First-principles data

Crystal	Space group	System	Functional	Remark	Result
Fe(CO)4 + N2 dissociation channel of the isolated Fe(CO)4(N2) molecule	-	-	ωB97M-V//ωB97X-D3(BJ)	not checked against measurements; the double hybrid and the other functionals disagree; a ground state's spin is unsure	bond dissociation energy at 0 K 0.36 eV
bare Ir(111)	-	band of the in-plane vibration of H bonded to three Ir (the higher in wavenumber of 2 such; one mode per cell) at the reacting site before the step NMe2* + H* → HNMe2 (earlier: HNMe2 dissociates at a bond to H), 1.0 nm² cell	rev-vdW-DF2	not checked against measurements	infrared intensity (per cell, field normal to the surface) 0.3 km/mol
V_O–H complex near the SiO2/GaN(1-100) interface	-	0.7 Å into the amorphous SiO2 from interface 1	HSE	one site in one model; the passivant doesn't stay bonded at the defect; not checked against measurements	binding energy (positive if bound) relative to a free H atom (Fermi level at the VBM of GaN) 4.20 eV
bare (111)-oriented aluminum surface	-	ordered monolayer of the carboxylic acid C7H6O2 (R-COOH → RCOO* + ½ H2, R = phenyl), 4.84 molecules per nm², 2 per cell	r²SCAN+rVV10 on rev-vdW-DF2 geometries	this kind of calculation missed its lab check; such changes were mostly too negative; a thicker slab binds a little more weakly	change in work function on coating -1.86 eV
V_O near the HfO2/Si(001) interface	-	1.1 Å into the amorphous HfO2 from interface 1, the upper (001) face of Si against HfO2, total charge 0, reaction: the O vacancy + H2 → 2 H on its cations	RPBE + transition-state theory with a kT/h prefactor	one path at one site in one model; the bonds that change differ from those named; more than one step, with one saddle converged; not checked against measurements	log10 of the zero-point-corrected reverse rate per second (at 125 °C) 1.1; log10 of the zero-point-corrected reverse rate per second (at 400 °C) 6.2
zinc-blende ZnS	F-43m	v_S, net spin 1 μB at charge +1 and 0 μB at charge 0	r²SCAN	one charge is never the lowest (negative U); one vibration describes it poorly; from an extrapolated curve; such barriers missed their lab check, and real ones can be far lower	Marcus capture barrier (electron capture at charge +1) 0.10 eV; Marcus capture barrier (hole capture at charge 0) 0.04 eV
amorphous InGaZnO4 of low density (4.75 g/cm³)	-	O atom (neighbours Ga at 1.89 Å (which has 4 O), Ga at 1.91 Å (4 O), Zn at 1.95 Å (4 O); 2.12 Å from the defect) at an O vacancy (charge +2; the missing O was bonded to 2 In and 1 Ga; nearest metals Ga at 2.0 Å, In at 2.4 Å, Zn at 2.8 Å, Ga at 2.8 Å and In at 2.8 Å)	r²SCAN with a full core hole	such values missed their lab check; a learned potential made the glass; includes a lasting rearrangement of the glass	shift of the onset of the O K-edge absorption (relative to the same atom without the defect) 0.28 eV; shift of the centroid of the O K-edge absorption (relative to the same atom without the defect) -0.05 eV
amorphous In2O3 (a-In2O3)	-	11 O atoms (those within 4 Å of the defect) at an O vacancy (charge 0; the missing O was bonded to 4 In; nearest metals In at 1.7 Å, In at 2.0 Å, In at 2.3 Å, In at 2.7 Å and In at 3.4 Å)	r²SCAN	not checked against measurements; a learned potential made the glass	mean initial-state O 1s binding-energy shift (relative to the same atoms without the defect) 0.08 eV
NbSi2	P6222	Re_Nb, rich limits set by the pure elements or spontaneous vacancies, ignoring other compounds	PBEsol on r²SCAN geometries	not checked against measurements	solution energy (Nb-rich, Re from bulk Re) 0.88 eV; solution energy (Si-rich, Re from bulk Re) -1.10 eV
the aqueous conversion of [Co(C2H6NO)(H2O)4]²⁺ (octahedral, singlet, ligand bound by 1 alcohol O and 1 amine N) to [Co(C2H6NO)(H2O)4]²⁺ (octahedral, quintet, ligand bound by 1 alcohol O and 1 amine N)	-	ligand, in any protonation state: ethanolamine	r²SCAN-D4/SMD//B3LYP-D4 with no outer waters	not checked against measurements	standard Gibbs energy change at 25 °C 19.4 kJ/mol
alpha-Al2O3	R-3c	vacancy on O's site, neutral	HSE06 (partly with r²SCAN force constants) + T-matrix	not checked against measurements; a lower structure may have been missed; this charge state may not be the stable one	lowest resonant phonon-scattering frequency (sharp or broad, from the scattering phase shifts) 5.6 THz
pristine In0.5Ga0.5As(110)	-	surface As atom (bonded to In, and to 2 O of the adsorbate; 0.5 Å above the adsorbate-free surface's top heavy atom) beside reacted O3 (split into O2 (on As and Ga) and O (on As and Ga)), coverage 0.69 per nm²	r²SCAN ΔSCF on r²SCAN+rVV10 geometries	its lab check passed, but had no case like this; the alloy is an ordered stand-in; its calibration, in a metal, may not carry over; other products may be lower	core-level As 3d5/2 binding energy (from the vacuum level of the adsorbate-free surface, calibrated to one measured line) 47.43 eV
4H-SiC	P63mc	Si on C's site next to interstitial O, in its lowest form at each charge	r²SCAN	its two charges lie on unlike sites or axes; not checked against measurements	transition level above valence band (+2/0) 0.93 eV; pressure coefficient of the transition level's height above the valence band (+2/0) 17 meV/GPa; pressure coefficient of the transition level's depth below the conduction band (+2/0) -15 meV/GPa
hydrogen interstitial (H_i) in a-In-Sn-Zn-O with In:Sn:Zn = 4:1:1	-	150-atom sample no. 3	HSE06 (relaxed in HSE06)	a learned potential made the glass; not checked against measurements; the RPA puts such levels lower in energy	transition level below conduction band (+1/-1, between each charge's most stable site, counting only the hydride at -1) -1.36 eV; transition level below conduction band (+1/-1, between each charge's most stable site) -1.05 eV
wurtzite AlN	P63mc	Y on Al's site, net spin 1 μB at charge +1 and 0 μB at charge 0	HSE	from an extrapolated curve; such values missed their lab check	relaxation energy (charge +1, from the geometry of charge 0) 0.64 eV; Huang Rhys factor (charge +1, from the geometry of charge 0) 14
zinc-blende GaAs	F-43m	v_As–Be_Ga, net spin 0 μB at charge +2 and 1 μB at charge +1	HISS	one charge is never the lowest (negative U); such values missed their lab check	emission width at 0 K (electron capture at charge +2) 0.13 eV; emission width at 0 K (hole capture at charge +1) 0.20 eV
pristine (0001) facet of β-phase Si3N4	-	F atom (in C4F5; bonded to C; F-C 1.29 Å; one of 3 alike) of reacted octafluorocyclobutane (split into C4F5 (on N and Si) and 3 × F (on Si)), coverage 0.67 per nm²	r²SCAN ΔSCF on r²SCAN+rVV10 geometries	not checked against measurements; the surface is metastable, as it has a lower form; other products may be lower	core-level F 1s binding-energy shift (relative to F bonded to C in gaseous C4F8) -0.72 eV; initial-state part of the F 1s shift (relative to F bonded to C in gaseous C4F8) 0.70 eV; final-state (screening) part of the F 1s shift (relative to F bonded to C in gaseous C4F8) -1.42 eV
gaseous W(OH)3Cl2	-	-	ωB97X-D3(BJ)	-	dipole moment 2.52 D
InAlP2 (P-4m2) with Zn on 3.12% of the Al sites (3.4×10²⁰ cm⁻³)	-	ordered alloy, periodic array of neutral dopants, at the undoped r2SCAN lattice, no spin-orbit coupling	LAK on r²SCAN geometries	the same calculation in HSE06 missed its lab check	optical effective mass of the holes 0.645 m_e; unscreened plasma energy 0.853 eV
an extra Sb atom in amorphous Hf41Si11N48	-	relaxed from the largest voids, mean over sites	PBEsol on r²SCAN geometries	not checked against measurements; a learned potential made the glass	solution energy (against bulk Sb) 0.84 eV
reaction Ru(tmm)(CO)3(g) + 4 O3(g) → Ru(s) + 5 CO2(g) + 2 CO(g) + 3 H2O(g)	-	tmm: trimethylenemethane	CCSD(T) with measured sublimation enthalpies	-	reaction enthalpy at 298 K -32.23 eV
CH2(ads) → CH(ads) + H(ads) on the Rh(100) surface	-	-	optB88-vdW//rev-vdW-DF2	not checked against measurements	reaction energy (each species adsorbed separately) -0.76 eV
amorphous Ga-Zn-O with Ga:Zn = 1:5	-	O atom (bonded to 4 Zn; 3.69 Å from the defect) at interstitial H (charge +1; as a hydroxyl; nearest metals Ga at 2.5 Å, Zn at 2.6 Å, Zn at 2.9 Å, Zn at 2.9 Å and Zn at 3.0 Å)	r²SCAN	such values missed their lab check; a learned potential made the glass; the sign means little, as η is near 1	quadrupole coupling C_Q of ¹⁷O 2.10 MHz; field-gradient asymmetry η 0.93
RhAl	Pm-3m	vacancy-assisted lanthanum migration, on Rh's site, paired with a vacancy of Rh, rich limits set by the pure elements or spontaneous vacancies, ignoring other compounds	r²SCAN	this method missed its lab check; may not be converged with the cell's size; an upper bound; diffusion in real samples may be far faster	activation energy of diffusion with equilibrium vacancies (Rh-rich) 4.49 eV; activation energy of diffusion with equilibrium vacancies (Al-rich) 2.70 eV